According to r2SCAN+rVV10, CdK₂SSe [#11] has a volume of 30 Å³/atom.